Computed values

With r2SCAN meta-GGA, we obtain for an extra O atom in amorphous Ir45Ta55 (in one cell, at the highest saddle of the easiest endless path, with nearby atoms Ta 1.98, Ir 2.00, Ta 2.07, Ta 2.41 Å away) (remark: a learned potential made the glass) an atoms-in-molecules (AIM) net charge on the O atom of -1.19 e, an estimated partial volume per O atom of 7.6 Å³ and a max. host atom displacement (Ir moves most) of 0.80 angstrom.
With r²SCAN on r²SCAN+rVV10 geometries, we obtain for a surface O atom (bonded to H and 3 Hf; donating an H bond to Cl; 1.1 Å below the adsorbate-free surface's top heavy atom) beside reacted Si(nPr)Cl3 (split into C3H7Cl2Si (on Hf and O) and Cl (on Hf)) on HfO₂(1̄11) (monoclinic, hydroxylated, 2.3 terminal OH nm⁻² + 2.3 bridging OH nm⁻²) (surface concentration Γ = 0.76 nm⁻²) (remark: other products may be lower) an atoms-in-molecules (AIM) charge on O in the ground state of -1.38 e and a final-state partial charge on O from Bader analysis, including the charge of the core hole of -0.93 e.
With r2SCAN meta-GGA, we obtain for the point defect As_{Ga} in beta-gallium(III) oxide (charge state 0, at the Ga site coordinated by 6 O at 1.94–2.07 Å) a 2-atom average of the O net atomic charge (Bader) at 1.9 Å from the defect center of -1.25 e, a Bader effective charge of an individual O atom at a distance of 2.0 Å from the defect center of -1.27 e, a Bader effective charge of an individual O atom at a distance of 2.2 Å from the defect center of -1.28 e, a 2-atom average of the O net atomic charge (Bader) at 2.4 Å from the defect center of -1.29 e, a 2-atom average of the Ga net atomic charge (Bader) at 3.1 Å from the defect center of 2.00 e and a 2-atom average of the Ga net atomic charge (Bader) at 3.2 Å from the defect center of 2.00 e.
With r²SCAN on r²SCAN+rVV10 geometries, we obtain for a surface O atom (bonded to H and Al, and to Al of the adsorbate; donating 2 H bonds to O; 0.2 Å above the adsorbate-free surface's top heavy atom) beside intact adsorbed AlMeCl2 on hydroxylated (0001) surface of α-Al₂O₃ with a bridging OH density of 15.3 nm⁻² (surface concentration Γ = 0.73 nm⁻²) an atoms-in-molecules (AIM) charge on O in the ground state of -1.56 e and a final-state partial charge on O from Bader analysis, including the charge of the core hole of -0.95 e.
With r2SCAN meta-GGA, we obtain for the V_{O}–V_{O} center in quartz (silica) in P3₂21, trigonal (q = 0) (remark: the vacancy's electrons may be shared out unevenly) a Bader effective charge of an individual O atom at a distance of 1.4 Å from the defect center of -1.62 e, a Bader effective charge of an individual Si atom at a distance of 1.9 Å from the defect center of 2.44 e, a Bader effective charge of an individual Si atom at a distance of 2.0 Å from the defect center of 2.46 e, a Bader effective charge of an individual Si atom at a distance of 2.1 Å from the defect center of 2.45 e, a Bader effective charge of an individual O atom at a distance of 2.3 Å from the defect center of -1.63 e and a Bader effective charge of an individual O atom at a distance of 2.4 Å from the defect center of -1.61 e.
Calculations on a surface O atom (bonded to 3 Ti; 0.1 Å below the adsorbate-free surface's top heavy atom) beside reacted 1,3-dimethylimidazol-2-ylidene (turned into C5H9N2 (with H from the slab, with no bond to the surface)) on TiN(111), with a full layer of O in the places of the next N, and H on one O in three (coverage 1.08 per nm²) with r²SCAN on r²SCAN+rVV10 geometries (remark: an idealized termination; other products may be lower; the hole is probably overscreened in this small cell) yield a final-state partial charge on O from Bader analysis, including the charge of the core hole of -0.81 e.
Calculations on the point defect Hf_{Zr} in monoclinic zirconium dioxide in P2₁/c, monoclinic (charge 0, atom: O with 2 Zr at 2.05 to 2.16 Å and 1 Hf at 2.06 Å, 2.1 Å from the defect) with r2SCAN meta-GGA yield a QTAIM atomic charge of O in the ground state of -1.30 e and a change in O Bader charge relative to the perfect crystal of 0.00 e.
With r2SCAN meta-GGA, we obtain for the point defect Gaᵢ in InGaZnO₄ (IGZO) in P2/m, monoclinic (Ga and Zn ordered in rows, charge +3, atom: O with 1 Zn at 1.91 Å, 1 Ga at 2.00 Å and 2 In at 2.20 to 2.26 Å, 1.9 Å from the defect) (remark: metastable, as the same atoms form a lower defect) a QTAIM atomic charge of O in the ground state of -1.28 e and a change in O Bader charge relative to the perfect crystal of 0.00 e.
Calculations on an O atom (in ClMoO2; bonded to Mo, and to Ti of the surface) of the adsorbed product of the step O-H* + MoO2Cl2 → O-MoO2Cl* + HCl on hydroxylated anatase TiO2(001), with 4.7 terminal OH per nm² (coverage 0.78 per nm²) with r²SCAN on r²SCAN+rVV10 geometries (remark: the real surface's full reconstruction is left out; the product may have lower forms) yield an atoms-in-molecules (AIM) charge on O in the ground state of -0.99 e, a final-state partial charge on O from Bader analysis, including the charge of the core hole of -0.66 e and a number of electrons gained by the adsorbate on core-hole formation from Bader analysis, which overestimates the charge transfer of 0.41.
Calculations on Ag on In's site in bixbyite In2O3 in Ia-3 (charge 0, on the In site with 6 O at 2.13 to 2.23 Å) with r2SCAN meta-GGA yield a 2-atom average of the O net atomic charge (Bader) at 2.0 Å from the defect center of -1.10 e, a 2-atom average of the O net atomic charge (Bader) at 2.1 Å from the defect center of -1.14 e, a 2-atom average of the O net atomic charge (Bader) at 2.5 Å from the defect center of -1.26 e, a 2-atom average of the In net atomic charge (Bader) at 3.3 Å from the defect center of 1.93 e, a 2-atom average of the In net atomic charge (Bader) at 3.4 Å from the defect center of 1.93 e and a 2-atom average of the In net atomic charge (Bader) at 3.5 Å from the defect center of 1.94 e.
With r²SCAN on r²SCAN+rVV10 geometries, we obtain for a surface O atom (bonded to Si, and to Si of the adsorbate; 0.1 Å above the adsorbate-free surface's top heavy atom) beside the adsorbed product of the step O-H* + SiMe3(NMe2) → O-SiMe3* + HNMe2 on OH/H-terminated Si₀.₅Ge₀.₅(100) (OH on Si and H on Ge of each dimer, alternating sides along the row) (surface concentration Γ = 0.82 nm⁻²) (remark: one random arrangement of the alloy; the product may have lower forms) an atoms-in-molecules (AIM) charge on O in the ground state of -1.65 e and a final-state partial charge on O from Bader analysis, including the charge of the core hole of -0.96 e.
With r²SCAN on r²SCAN+rVV10 geometries, we obtain for an O atom (bonded to C, and to Ti of the surface) of intact adsorbed hexafluoroacetylacetone (enol) on clean (001) face of TiSi₂ in the C54 structure (surface concentration Γ = 0.64 nm⁻²) (remark: the thin slab distorts; the surface is metastable, as it has a lower form) an atoms-in-molecules (AIM) charge on O in the ground state of -1.23 e, a final-state partial charge on O from Bader analysis, including the charge of the core hole of -0.75 e and a number of electrons gained by the adsorbate on core-hole formation from Bader analysis, which overestimates the charge transfer of 0.45.